Calculated properties

formula & symmetry & theory & bulk modulus [GPa] \\
\hline
MgY4Se7 & Cm & MACE-MPA-0 (machine-learned potential) & 58 \\